Simulation summary

According to r2SCAN meta-GGA, Y3Ag8 [C2/m] has a near-Fermi-level density of states (DOS, window half-width ≈ 0.4 eV) of 0.459 states/eV per atom.